{"compound": "TiP₂O₆F₂", "space_group": "P3̄m1", "system": "electron carriers", "method": "r²SCAN + spin-orbit coupling", "highest power factor over relaxation time (300 K) [×10¹⁰ W/(m K² s)]": 8.5, "highest power factor over relaxation time (600 K) [×10¹⁰ W/(m K² s)]": 28, "highest power factor over relaxation time (900 K) [×10¹⁰ W/(m K² s)]": 45}
{"compound": "ordered CuGaTe₁.₅Se₀.₅", "space_group": "C2", "system": "positive charge carriers (holes)", "method": "r²SCAN + spin-orbit coupling", "remark": "The undoped crystal's own electrons and holes change the coefficient by 10 μV/K or more up to 10¹⁹ per cm³ at 900 K, and the second set's often at heavier doping and lower temperature too. Those values hang on the gap, and on giving electrons and holes the same relaxation time. r2SCAN usually makes a gap too narrow. HSE06 gives these bands a gap of 1.19 eV", "highest power factor over relaxation time (with a coefficient of at least 100 microvolt per K, 300 K) [×10¹⁰ W/(m K² s)]": 5.4, "highest power factor over relaxation time (with a coefficient of at least 100 microvolt per K, 600 K) [×10¹⁰ W/(m K² s)]": 20}
{"compound": "Ca2N2F", "space_group": "C2/c", "system": "holes", "method": "HSE06 + spin-orbit coupling", "highest power factor over relaxation time (300 K) [×10¹⁰ W/(m K² s)]": 0.0016, "highest power factor over relaxation time (600 K) [×10¹⁰ W/(m K² s)]": 0.012, "highest power factor over relaxation time (900 K) [×10¹⁰ W/(m K² s)]": 0.054}
{"compound": "ordered Ba₀.₂Sr₀.₈O", "space_group": "C2/m", "system": "positive charge carriers (holes)", "method": "r²SCAN + spin-orbit coupling", "highest power factor over relaxation time (300 K) [×10¹⁰ W/(m K² s)]": 17, "highest power factor over relaxation time (600 K) [×10¹⁰ W/(m K² s)]": 23, "highest power factor over relaxation time (900 K) [×10¹⁰ W/(m K² s)]": 23}
{"compound": "TiBaO₃", "space_group": "C222₁", "system": "positive charge carriers (holes)", "method": "r²SCAN + spin-orbit coupling", "highest power factor over relaxation time (with a coefficient of at least 100 microvolt per K, 300 K) [×10¹⁰ W/(m K² s)]": 6.6}
{"compound": "thortveitite-type Mg₂As₂O₇", "system": "electron carriers", "method": "HSE06 + spin-orbit coupling", "highest power factor over relaxation time (300 K) [×10¹⁰ W/(m K² s)]": 2.6, "highest power factor over relaxation time (600 K) [×10¹⁰ W/(m K² s)]": 7.4, "highest power factor over relaxation time (900 K) [×10¹⁰ W/(m K² s)]": 13}
{"compound": "ZnCu₂SiTe₂Se₂", "space_group": "Fmm2", "system": "electron carriers", "method": "r²SCAN + spin-orbit coupling", "remark": "The undoped crystal's own electrons and holes change the coefficient by 10 μV/K or more up to 10¹⁸ per cm³ at 600 K and up to 10¹⁹ at 900 K, and the second set's often at heavier doping and lower temperature too. Those values hang on the gap, and on giving electrons and holes the same relaxation time. r2SCAN usually makes a gap too narrow. HSE06 gives these bands a gap of 0.85 eV", "highest power factor over relaxation time (300 K) [×10¹⁰ W/(m K² s)]": 2.6, "highest power factor over relaxation time (600 K) [×10¹⁰ W/(m K² s)]": 11, "highest power factor over relaxation time (900 K) [×10¹⁰ W/(m K² s)]": 23}
{"compound": "TiZr₂Ba₃O₉", "space_group": "P3̄m1", "system": "electron carriers", "method": "r²SCAN + spin-orbit coupling", "highest power factor over relaxation time (300 K) [×10¹⁰ W/(m K² s)]": 24, "highest power factor over relaxation time (600 K) [×10¹⁰ W/(m K² s)]": 59, "highest power factor over relaxation time (900 K) [×10¹⁰ W/(m K² s)]": 81}
{"compound": "Ba₂SiSe₃S", "space_group": "P2₁/m", "system": "positive charge carriers (holes)", "method": "r²SCAN + spin-orbit coupling", "highest power factor over relaxation time (300 K) [×10¹⁰ W/(m K² s)]": 16, "highest power factor over relaxation time (600 K) [×10¹⁰ W/(m K² s)]": 30, "highest power factor over relaxation time (900 K) [×10¹⁰ W/(m K² s)]": 38}
{"compound": "ordered Sn₀.₂₅Ge₀.₇₅O₂", "space_group": "Immm", "system": "positive charge carriers (holes)", "method": "HSE06 + spin-orbit coupling", "highest power factor over relaxation time (300 K) [×10¹⁰ W/(m K² s)]": 4.7, "highest power factor over relaxation time (600 K) [×10¹⁰ W/(m K² s)]": 13, "highest power factor over relaxation time (900 K) [×10¹⁰ W/(m K² s)]": 24}
{"compound": "NaGe₃P₃", "space_group": "Pmc2₁", "system": "electron carriers", "method": "HSE06 + spin-orbit coupling", "highest power factor over relaxation time (with a coefficient of at least 100 microvolt per K, 300 K) [×10¹⁰ W/(m K² s)]": 2.4}
{"compound": "ordered Mg₀.₅Zn₀.₅SiAs₂", "space_group": "I4̄", "system": "positive charge carriers (holes)", "method": "r²SCAN + spin-orbit coupling", "highest power factor over relaxation time (300 K) [×10¹⁰ W/(m K² s)]": 10, "highest power factor over relaxation time (600 K) [×10¹⁰ W/(m K² s)]": 36, "highest power factor over relaxation time (900 K) [×10¹⁰ W/(m K² s)]": 62}